Computed values

The reaction Al(PMe3)* + PMe3(g) → Al(PMe3)2* at a top Al atom (originally bonded to 2 O and 2 F) on a-Al2O3 surface, F surface density 7.2 nm⁻² (1.11 nm² surface cell) was studied in RPBE//r2SCAN+rVV10 (remark: not checked against measurements; a state may be metastable; crowded by its periodic images; one patch of a glass that a learned potential made; the surface is metastable, as it has a lower form), where its ligand-uptake reaction energy equals 0.74 eV.